First-principles data

When CaRu₃B₂ (P6/mmm, No. 191) is calculated with hybrid DFT (HSE06), the DOS near EF (about ±0.2 eV) is 0.706 states/eV per atom. We ran r²SCAN+D3(BJ)-ATM on CsLi₂F₃ (I4/mmm, No. 139) and found that its static εr is 10.6. When ordered Mg₀.₅Hg₀.₂₅Zn₀.₂₅Te₀.₇₅S₀.₂₅ (Cm, No. 8) is calculated with PBEsol+U, the volume per atom is 29.3 Å³ per atom. When Ta₂WRh (Fm3̄m, No. 225) is calculated with DFT (LDA), the DOS near EF (about ±0.2 eV) is 0.889 states/eV per atom, the ⟨vF⟩ is 3.708 10⁵ m/s, the Voigt–Reuss–Hill shear modulus is 104.0 GPa, the VRH Young's modulus is 277.2 GPa, the elastic modulus C11 is 402.3 GPa and the elastic modulus C12 is 213.6 GPa.